When an O atom (bonded to 1 In, 1 Ga and 1 Zn; 3.12 Å from the defect) at interstitial H (charge -1; as a hydroxyl; nearest metals Zn at 2.4 Å, Zn at 2.5 Å, Ga at 2.5 Å, Ga at 2.5 Å and In at 2.8 Å) in InGaZnO₄ (amorphous) is calculated with r²SCAN (remark: not checked against measurements; a learned potential made the glass; metals trap two of the electrons, and in HSE06 such forms are almost never as stable as charge +1; without the cell's charged background, about 0.2 eV higher per unit of positive charge; with the core hole its sign may differ), the initial-state oxygen 1s core-electron binding energy minus its mean value in the film without defects is -0.60 eV and the initial-state oxygen 1s core-electron binding energy minus that of the same atom without the defect is -0.10 eV.
When Lu2Ni2In (Cmmm) (r2SCAN structure, axes c < a < b) is calculated with r²SCAN with spin–orbit coupling + Boltzmann transport with a constant mean free path (remark: the same calculation in r2SCAN missed its lab check; so anisotropic that a polycrystal's value can lie far from the mean), the Hall carrier density at 295 K from the absolute value of the average Hall coefficient is 5.34 ×10²² cm⁻³ and the Hall mobility at 295 K normalized to a 1 nm mean free path is 0.868 cm²/Vs.
When the ligand substitution [Co(H₂O)₆]²⁺ + H₃SiO₄⁻ ⇄ [Co(H₃SiO₄)(H₂O)₅]⁺ + H₂O in aqueous medium (ligand, in any protonation state: silicate) is calculated with PBE0-D3(BJ)/SMD//B3LYP-D4 with 12 explicit outer waters (remark: the same calculation in ωB97M-V/SMD missed its lab check; the method's mean absolute error on like measurements is 2.2 log units), the log10 of the stability constant at 25 °C is 3.5.
When Al(CH3)F2 adsorbed on Al/Co-terminated CoAl(110) is calculated with rev-vdW-DF2 (remark: this method missed its lab check on binding energies; some starts fell apart, so it may be short-lived), the harmonic ΔG_ads at 200 °C, 10 Pa is -0.33 eV, the harmonic ΔG_ads at 300 °C, 10 Pa is -0.06 eV and the harmonic ΔG_ads at 400 °C, 10 Pa is 0.20 eV.